DFT results

We ran evGW0@r²SCAN on MgHg2Te3 [Imm2] (at p = 6 GPa) and found that its theoretical bandgap is 1.57 eV.
When TiCu2 [P4/nmm] is calculated with r²SCAN+rVV10, the theoretical bandgap is 0.00 eV.
We ran rVV10 on BiNbO4 [Cmc21] and found that its theoretical bandgap is 2.22 eV. Measurements on BiNbO4 (phase not stated) find a band gap of 3.5 eV.
When AgCu [P63/mmc] is calculated with SCAN, the theoretical bandgap is 0.00 eV.
When LiRh2Mg [Fm-3m] is calculated with HSE06, the theoretical bandgap is 0.00 eV.
When SrZn2F6 [C2/m] ((001) in-plane biaxial strain of -1.2%) is calculated with r2SCAN, the theoretical bandgap is 5.21 eV.
We ran HSE06 on CuAuCdGeS3Te [P1] (at p = 1 GPa) and found that its theoretical bandgap is 0.95 eV.
We ran r²SCAN+SOC on ordered Al0.25In0.75Se [Pm-3m] and found that its theoretical bandgap is 0.00 eV.
We ran HSE06 on ordered Ac2Se1.5S0.5Te [Cm] and found that its theoretical bandgap is 2.67 eV.
When RbCs2As [Fm-3m] is calculated with TASK, the theoretical bandgap is 2.29 eV.
We ran HSE06 on Be2Zn3S2Se3 [R3m] and found that its theoretical bandgap is 3.20 eV.
We ran HSE06+D3(BJ) on ZrNbSe2Te2 [P2/m] and found that its theoretical bandgap is 0.00 eV.
We ran r²SCANh on BeAu2SiSe4 [I-42m] and found that its theoretical bandgap is 0.86 eV.
When rock-salt YP [Fm-3m] is calculated with HSE06, the theoretical bandgap is 0.00 eV. Measurements on it find a band gap of 1.0 eV.
We ran HSE06 on CdMgSSe [Pm] and found that its theoretical bandgap is 2.58 eV.
When Al3NPAs [Imm2] is calculated with PBEsol0, the theoretical bandgap is 1.86 eV.
We ran HSE06 on Zn4GaSi [Pmmm] (at the lattice parameters of Zn4GaAl) and found that its theoretical bandgap is 0.00 eV.
We ran LDA (VWN) on Hf2NbCN2 [I4mm] and found that its theoretical bandgap is 0.00 eV.
When Zr2Ni2Si [Immm] is calculated with LDA, the theoretical bandgap is 0.00 eV.
When NbS2Cl2 [C2/m] (at the lattice parameters of NbSe2Cl2) is calculated with r²SCAN+rVV10, the theoretical bandgap is 1.62 eV. Experiment gives unstrained NbS2Cl2 (C2/m) a band gap of 1.89 eV (single crystal, 298 K, indirect, optical absorption).
We ran HSE06 on Zr2CO [R-3m] (+0.5% uniaxial strain along [0001]) and found that its theoretical bandgap is 0.00 eV.
We ran HSE06 on 1T-NbTe2 and found that its theoretical bandgap is 0.00 eV. Measurements on NbTe2 (phase not stated) find a band gap of 0 eV (metallic, no gap).
We ran HSE06 on Cu2FeSiS4 [I-42m] (remark: not the ground state) and found that its theoretical bandgap is 2.24 eV.
We ran HSE06 on NbNi2 [P6/mmm] (at the lattice parameters of MoNi2) and found that its theoretical bandgap is 0.00 eV.